First-principles data

Calculations on the reaction NH3(g) → NH2* + H* (dissociative adsorption; NH2 goes to the Si adatom and H to the Si rest atom) at an adatom and the nearest rest atom (bare Si and bare Si) on clean Si(111)-2×2 with adatoms (1.54 nm² supercell) with transition-state theory on HSE06-D3(BJ)//r2SCAN+rVV10 (remark: r2SCAN+rVV10 missed its lab check on barriers; a spin crossing wasn't calculated; its electronic state is in doubt; the surface has already gained unpaired spins) yield a log10 of the rate constant (s⁻¹) for reaction from the adsorbed state at 400 °C of 8.3, a log10 of the rate constant (s⁻¹) for reaction from the adsorbed state at 600 °C of 9.2, a log10 of the rate constant (s⁻¹) for reaction from the adsorbed state at 800 °C of 9.8 and a log10 of the rate constant (s⁻¹) for reaction from the adsorbed state at 1000 °C of 10.3.
Calculations on the reaction H* + H* → H2(g) (recombinative desorption) at neighbouring atoms of two dimers in one row (Si-H and Si-H) on H-terminated Si(001)-(2×1) with one subsurface Ge atom directly below the reaction site (2.36 nm² surface cell) with transition-state theory on RPBE//r2SCAN+rVV10 (remark: r2SCAN+rVV10 missed its lab check on barriers) yield a decadic logarithm of the kinetic constant for passing over the barrier, k in s⁻¹, at 400 °C of -1.5, a decadic logarithm of the kinetic constant for passing over the barrier, k in s⁻¹, at 600 °C of 2.2, a decadic logarithm of the kinetic constant for passing over the barrier, k in s⁻¹, at 800 °C of 4.4 and a decadic logarithm of the kinetic constant for passing over the barrier, k in s⁻¹, at 1000 °C of 6.0.
Calculations on the reaction O-H* + SiMe3(OMe) → O-SiMe2(OMe)* + CH4 (first ligand exchange) on amorphous SiO2 with 4.1 OH per nm² (1.45 nm² cell) with transition-state theory on HSE06-D3(BJ)//r2SCAN+rVV10 (remark: r2SCAN+rVV10 missed its lab check on barriers; a higher saddle may lie on the way; one patch of a glass that a learned potential made; the reference surface relaxed to a lower form) yield a log10 of the rate constant in s⁻¹ from the adsorbed state at 100 °C of -13.0, a log10 of the rate constant in s⁻¹ from the adsorbed state at 200 °C of -7.7, a log10 of the rate constant in s⁻¹ from the adsorbed state at 300 °C of -4.3 and a log10 of the rate constant in s⁻¹ from the adsorbed state at 400 °C of -1.9.